DFT results

HfZrO₄ [Pc], Ga_Hf–W_Hf, an ordered alloy, in its lowest form at each charge
functional: hybrid DFT (HSE06)
remark: the supercell may bias an open shell's anisotropy; not checked against measurements
lowest eigenvalue of the elastic dipole tensor in charge state 0 (positive for lattice expansion): -11.2 eV
P2 (q = 0), elastic dipole tensor eigenvalue with P1 ≤ P2 ≤ P3 (positive for expansion): -9.4 eV
maximum eigenvalue of the elastic dipole tensor Pij for q = 0 (positive = expansive): -1.0 eV

cubic InP [F4̄3m], Cd_In–Sn_In, in its lowest form at each charge
functional: DD-r2SCAN
lowest eigenvalue of the elastic dipole tensor in charge state 0 (positive for lattice expansion): -0.2 eV
P2 (q = 0), elastic dipole tensor eigenvalue with P1 ≤ P2 ≤ P3 (positive for expansion): 0.0 eV
maximum eigenvalue of the elastic dipole tensor Pij for q = 0 (positive = expansive): 0.0 eV

wurtzite GaN [P63mc], Cd on Ga's site next to interstitial Be, in its lowest form at each charge
functional: hybrid DFT (HSE06)
remark: not checked against measurements
minimum principal component of the elastic dipole tensor, charge state +1, Fermi level at the valence band maximum (positive for expansion): 15.4 eV
intermediate principal value of the elastic dipole tensor (positive = expansive) for charge state +1, Fermi level at the VBM: 18.5 eV
most positive principal value of the elastic dipole tensor for charge state +1, Fermi level pinned at the VBM (positive for an expansive defect): 19.4 eV

w-AlN, Hf_Al–S_N, in its lowest form at each charge
functional: DD-r2SCAN
remark: the pair may not be bound; not checked against measurements
minimum principal component of the elastic dipole tensor, charge state +2, Fermi level at the valence band maximum (positive for expansion): 26.2 eV
intermediate principal value of the elastic dipole tensor (positive = expansive) for charge state +2, Fermi level at the VBM: 26.2 eV
most positive principal value of the elastic dipole tensor for charge state +2, Fermi level pinned at the VBM (positive for an expansive defect): 31.2 eV

diamond-cubic Ge [Fd-3m], Ni on Ge's site, in its lowest form at each charge
functional: DFT (r2SCAN)
remark: the spin is unsure
lowest eigenvalue of the elastic dipole tensor in charge state 0 (positive for lattice expansion): -6.9 eV
P2 (q = 0), elastic dipole tensor eigenvalue with P1 ≤ P2 ≤ P3 (positive for expansion): -1.6 eV
maximum eigenvalue of the elastic dipole tensor Pij for q = 0 (positive = expansive): -1.6 eV

monoclinic HfO2 [P21/c], Nb on Hf's site next to Sr on Hf's site, in its lowest form at each charge
functional: DFT (r2SCAN)
remark: the supercell may bias an open shell's anisotropy; not checked against measurements
minimum principal component of the elastic dipole tensor, charge state -2, Fermi level at the valence band maximum (positive for expansion): 10.0 eV
intermediate principal value of the elastic dipole tensor (positive = expansive) for charge state -2, Fermi level at the VBM: 15.8 eV
most positive principal value of the elastic dipole tensor for charge state -2, Fermi level pinned at the VBM (positive for an expansive defect): 24.1 eV

θ-Al₂O₃ [C2/m], Mg_Al–Mg_Al, in its lowest form at each charge
functional: hybrid DFT (HSE06)
remark: the supercell may bias an open shell's anisotropy; not checked against measurements
minimum principal component of the elastic dipole tensor, charge state +1, Fermi level at the valence band maximum (positive for expansion): 7.8 eV
intermediate principal value of the elastic dipole tensor (positive = expansive) for charge state +1, Fermi level at the VBM: 19.6 eV
most positive principal value of the elastic dipole tensor for charge state +1, Fermi level pinned at the VBM (positive for an expansive defect): 22.0 eV

zincblende GaP [F4̄3m], Mg_Ga–V_P, in its lowest form at each charge
functional: DD-r2SCAN
remark: not checked against measurements
minimum principal component of the elastic dipole tensor, charge state -2, Fermi level at the valence band maximum (positive for expansion): -14.9 eV
intermediate principal value of the elastic dipole tensor (positive = expansive) for charge state -2, Fermi level at the VBM: -11.5 eV
most positive principal value of the elastic dipole tensor for charge state -2, Fermi level pinned at the VBM (positive for an expansive defect): 2.1 eV

B4 ZnO, Ag_Zn–Si_Zn, in its lowest form at each charge
functional: hybrid DFT (HSE06)
remark: not checked against measurements
minimum principal component of the elastic dipole tensor, charge state +1, Fermi level at the valence band maximum (positive for expansion): 4.2 eV
intermediate principal value of the elastic dipole tensor (positive = expansive) for charge state +1, Fermi level at the VBM: 4.8 eV
most positive principal value of the elastic dipole tensor for charge state +1, Fermi level pinned at the VBM (positive for an expansive defect): 7.4 eV

quartz (SiO₂) [P3₂21], F_O–Ge_Si, in its lowest form at each charge
functional: DFT (r2SCAN)
remark: not checked against measurements
minimum principal component of the elastic dipole tensor, charge state +1, Fermi level at the valence band maximum (positive for expansion): -1.8 eV
intermediate principal value of the elastic dipole tensor (positive = expansive) for charge state +1, Fermi level at the VBM: -0.1 eV
most positive principal value of the elastic dipole tensor for charge state +1, Fermi level pinned at the VBM (positive for an expansive defect): 1.3 eV

bixbyite Y₂O₃, Fe_Y, in its lowest form at each charge
functional: hybrid DFT (HSE06)
remark: the supercell may bias an open shell's anisotropy; not checked against measurements
minimum principal component of the elastic dipole tensor, charge state -1, Fermi level at the valence band maximum (positive for expansion): -5.3 eV
intermediate principal value of the elastic dipole tensor (positive = expansive) for charge state -1, Fermi level at the VBM: -4.4 eV
most positive principal value of the elastic dipole tensor for charge state -1, Fermi level pinned at the VBM (positive for an expansive defect): -2.5 eV

zincblende GaAs, Geᵢ, in the lowest form on its migration path
functional: DFT (r2SCAN)
remark: this method missed its lab check
lowest eigenvalue of the elastic dipole tensor in charge state 0 (positive for lattice expansion): 7.8 eV
P2 (q = 0), elastic dipole tensor eigenvalue with P1 ≤ P2 ≤ P3 (positive for expansion): 10.7 eV
maximum eigenvalue of the elastic dipole tensor Pij for q = 0 (positive = expansive): 21.5 eV

CuAu-I ordered InGaAs₂ [P4̄m2], Sn_In–Zn_Ga, an ordered alloy, in its lowest form at each charge
functional: DFT (r2SCAN)
remark: not checked against measurements
lowest eigenvalue of the elastic dipole tensor in charge state 0 (positive for lattice expansion): -0.8 eV
P2 (q = 0), elastic dipole tensor eigenvalue with P1 ≤ P2 ≤ P3 (positive for expansion): 0.3 eV
maximum eigenvalue of the elastic dipole tensor Pij for q = 0 (positive = expansive): 0.3 eV

Si2N2O [Cmc21], B on Si's site next to B on Si's site, in its lowest form at each charge
functional: hybrid DFT (HSE06)
remark: the supercell may bias an open shell's anisotropy; not checked against measurements
minimum principal component of the elastic dipole tensor, charge state -1, Fermi level at the valence band maximum (positive for expansion): -17.5 eV
intermediate principal value of the elastic dipole tensor (positive = expansive) for charge state -1, Fermi level at the VBM: -14.5 eV
most positive principal value of the elastic dipole tensor for charge state -1, Fermi level pinned at the VBM (positive for an expansive defect): -13.2 eV

monoclinic ZrO2 [P21/c], N on O's site next to N on O's site, in its lowest form at each charge
functional: DFT (r2SCAN)
remark: not checked against measurements
minimum principal component of the elastic dipole tensor, charge state +4, Fermi level at the valence band maximum (positive for expansion): 1.5 eV
intermediate principal value of the elastic dipole tensor (positive = expansive) for charge state +4, Fermi level at the VBM: 11.8 eV
most positive principal value of the elastic dipole tensor for charge state +4, Fermi level pinned at the VBM (positive for an expansive defect): 17.4 eV

c-Si, Sb_Si–Zn_Si, in its lowest form at each charge
functional: hybrid DFT (HSE06)
minimum principal component of the elastic dipole tensor, charge state -1, Fermi level at the valence band maximum (positive for expansion): 7.3 eV
intermediate principal value of the elastic dipole tensor (positive = expansive) for charge state -1, Fermi level at the VBM: 8.5 eV
most positive principal value of the elastic dipole tensor for charge state -1, Fermi level pinned at the VBM (positive for an expansive defect): 8.5 eV

zincblende ZnTe, Al_Zn–Al_Zn, in its lowest form at each charge
functional: hybrid DFT (HSE06)
remark: the pair may not be bound; not checked against measurements
minimum principal component of the elastic dipole tensor, charge state +2, Fermi level at the valence band maximum (positive for expansion): 4.0 eV
intermediate principal value of the elastic dipole tensor (positive = expansive) for charge state +2, Fermi level at the VBM: 4.2 eV
most positive principal value of the elastic dipole tensor for charge state +2, Fermi level pinned at the VBM (positive for an expansive defect): 4.2 eV

4H-SiC [P6₃mc], As_Si–Ti_Si, in its lowest form at each charge
functional: DFT (r2SCAN)
remark: the pair may not be bound; not checked against measurements
minimum principal component of the elastic dipole tensor, charge state +1, Fermi level at the valence band maximum (positive for expansion): 4.8 eV
intermediate principal value of the elastic dipole tensor (positive = expansive) for charge state +1, Fermi level at the VBM: 13.2 eV
most positive principal value of the elastic dipole tensor for charge state +1, Fermi level pinned at the VBM (positive for an expansive defect): 13.5 eV

zincblende ZnS, Gaᵢ, in the lowest form on its migration path
functional: DFT-PBEsol
remark: a rival form or path lies close; not checked against measurements
minimum principal component of the elastic dipole tensor, charge state +3, Fermi level at the valence band maximum (positive for expansion): 14.5 eV
intermediate principal value of the elastic dipole tensor (positive = expansive) for charge state +3, Fermi level at the VBM: 14.5 eV
most positive principal value of the elastic dipole tensor for charge state +3, Fermi level pinned at the VBM (positive for an expansive defect): 14.8 eV

beta-Ga2O3 [C2/m], Zr on Ga's site next to interstitial H, in its lowest form at each charge
functional: DD-r2SCAN
remark: the pair may not be bound; not checked against measurements
minimum principal component of the elastic dipole tensor, charge state +2, Fermi level at the valence band maximum (positive for expansion): 12.6 eV
intermediate principal value of the elastic dipole tensor (positive = expansive) for charge state +2, Fermi level at the VBM: 15.0 eV
most positive principal value of the elastic dipole tensor for charge state +2, Fermi level pinned at the VBM (positive for an expansive defect): 16.3 eV

c-In₂O₃, Ga_In–Ga_In, in its lowest form at each charge
functional: DFT (r2SCAN)
remark: the pair may not be bound; not checked against measurements
lowest eigenvalue of the elastic dipole tensor in charge state 0 (positive for lattice expansion): -19.0 eV
P2 (q = 0), elastic dipole tensor eigenvalue with P1 ≤ P2 ≤ P3 (positive for expansion): -18.3 eV
maximum eigenvalue of the elastic dipole tensor Pij for q = 0 (positive = expansive): -15.0 eV

rocksalt MgO, Crᵢ, in the lowest form on its migration path
functional: DFT-PBEsol
remark: the supercell may bias an open shell's anisotropy; not checked against measurements
minimum principal component of the elastic dipole tensor, charge state +1, Fermi level at the valence band maximum (positive for expansion): 19.1 eV
intermediate principal value of the elastic dipole tensor (positive = expansive) for charge state +1, Fermi level at the VBM: 31.4 eV
most positive principal value of the elastic dipole tensor for charge state +1, Fermi level pinned at the VBM (positive for an expansive defect): 33.4 eV

rutile GeO2 [P42/mnm], Hg on Ge's site, in its lowest form at each charge
functional: hybrid DFT (HSE06)
remark: not checked against measurements
minimum principal component of the elastic dipole tensor, charge state -2, Fermi level at the valence band maximum (positive for expansion): 20.4 eV
intermediate principal value of the elastic dipole tensor (positive = expansive) for charge state -2, Fermi level at the VBM: 35.8 eV
most positive principal value of the elastic dipole tensor for charge state -2, Fermi level pinned at the VBM (positive for an expansive defect): 37.6 eV

BN [F4̄3m], Mnᵢ, in the lowest form on its migration path
functional: DFT (r2SCAN)
remark: a rival form or path lies close; not checked against measurements
minimum principal component of the elastic dipole tensor, charge state +2, Fermi level at the valence band maximum (positive for expansion): 22.3 eV
intermediate principal value of the elastic dipole tensor (positive = expansive) for charge state +2, Fermi level at the VBM: 22.3 eV
most positive principal value of the elastic dipole tensor for charge state +2, Fermi level pinned at the VBM (positive for an expansive defect): 66.7 eV

ZrSiO4 [I41/amd], S on O's site next to a vacancy of O, in the lowest form on its migration path
functional: hybrid DFT (HSE06)
remark: not checked against measurements
minimum principal component of the elastic dipole tensor, charge state +2, Fermi level at the valence band maximum (positive for expansion): 4.1 eV
intermediate principal value of the elastic dipole tensor (positive = expansive) for charge state +2, Fermi level at the VBM: 12.6 eV
most positive principal value of the elastic dipole tensor for charge state +2, Fermi level pinned at the VBM (positive for an expansive defect): 21.6 eV

rutile SnO₂ [P4₂/mnm], Al_Sn–In_Sn, in its lowest form at each charge
functional: hybrid DFT (HSE06)
remark: the supercell may bias an open shell's anisotropy; not checked against measurements
minimum principal component of the elastic dipole tensor, charge state -1, Fermi level at the valence band maximum (positive for expansion): -6.1 eV
intermediate principal value of the elastic dipole tensor (positive = expansive) for charge state -1, Fermi level at the VBM: -5.4 eV
most positive principal value of the elastic dipole tensor for charge state -1, Fermi level pinned at the VBM (positive for an expansive defect): 0.4 eV